First-principles data

- clean, symmetrically dimerized (2×1) diamond(100) surface, surface C atom (bonded to 3 C, and to C of the adsorbate; 0.2 Å above the adsorbate-free surface's top heavy atom; one of 2 alike) beside reacted AlMe2Cl (split into CH2AlCl (on C), CH3 (on C) and H (on C)), surface coverage 0.99 nm⁻²: r2SCAN on r2SCAN+rVV10 geometries (remark: other products may be lower) Bader atomic charge q(C) in the electronic ground state 0.02 e, net Bader charge of the core-ionized carbon atom, core-hole charge included -0.91 e, max–min spread in initial-state C 1s chemical shifts among like atoms 0.10 eV
- subsurface interstitial H under the Ru(10-11) surface, 1.5 H atoms/nm², most stable site 2.15 to 4.3 Å deep: RPBE on rescaled rev-vdW-DF2 geometries (remark: the same calculation in rev-vdW-DF2 missed its lab check on pure metals) E_rel with respect to H_ads 0.90 eV
- gaseous Se(NEtMe)2, name: bis(ethylmethylamido)selenium: ωB97M-V//ωB97X-D3(BJ) (remark: not checked against measurements) vertical ionisation energy (VIE) 7.96 eV, adiabatic electron affinity (anion is a weakly bound complex of fragments) 0.08 eV, vertical detachment energy of the anion (weakly bound fragments) 2.07 eV
- β-Si3N4(0001) with surface densities of 6.0 nm⁻² for NH2 and 6.0 nm⁻² for NH, band of the C-C stretch of CH3 bonded to C (mixed with the N-C stretch of CH2 bonded to C and N; Si-N stretch of NH bonded to Hf and Si; the lower in wavenumber of 2 such; 2 modes per cell) at the reacting site after the step N-H* + Hf(NEtMe)4 → N-Hf(NEtMe)3* + HNEtMe, 1.5 nm² surface cell: r2SCAN+rVV10 (remark: the product may have lower forms) mean internuclear distance r of the bonds taking part in the stretch 1.528 Å, longitudinal interatomic force constant (Cartesian IFC) of the bond 17.1 eV/Å², contribution of the assigned motion to the band 22 %